First-principles data

| Compound | Symmetry | Case | Functional | Remark | Result |
|---|---|---|---|---|---|
| barium zirconium titanium oxide (Ba2ZrTiO6) | Fm-3m | +4.5% biaxial strain in the (001) plane, other dimensions held | rigid-ion Morse (force field) | - | energy relative to the unstrained cell 55.97 meV/atom; mean in-plane stress, positive in tension 12.68 GPa |
| yttrium indium gallium oxide (YInGa2O6) | Cm | +1.2% uniaxial strain along [100] | PET-OMAD-S (machine-learned potential) | - | energy relative to the unstrained cell 0.593 meV/atom; uniaxial stress, positive in tension 1.333 GPa |
| niobium titanium tungsten oxide (Nb2TiWO8) | Cm | +1.5% uniaxial strain along [001] | DFT (PBEsol) | doubtful | energy relative to the unstrained cell 1.160 meV/atom |
| cuprite Cu2O | - | +4.5% biaxial strain in the (001) plane, other dimensions held | DFT (PBE) | doubtful | energy relative to the unstrained cell 33.74 meV/atom |
| intermetallic RuAl2 | Fddd | +1% uniaxial strain along [100] | r2SCAN meta-GGA | - | energy relative to the unstrained cell 1.350 meV/atom; uniaxial stress, positive in tension 3.248 GPa |
| MnP-type NiSi | Pnma | -3% biaxial strain in the (010) plane | DFT-LDA | - | energy relative to the unstrained cell 13.48 meV/atom; mean in-plane stress, positive in tension -6.300 GPa |
| hafnium tin oxide (HfSnO4) | Cmmm | +3% biaxial strain in the (001) plane, other dimensions held | DFT (PBE) | - | energy relative to the unstrained cell 24.97 meV/atom; mean in-plane stress, positive in tension 9.616 GPa |
| lanthanum yttrium aluminum oxide (LaYAl2O6) | P4/mmm | +3% biaxial strain in the (001) plane, other dimensions held | DFT (PBE) | - | energy relative to the unstrained cell 25.39 meV/atom; mean in-plane stress, positive in tension 11.96 GPa |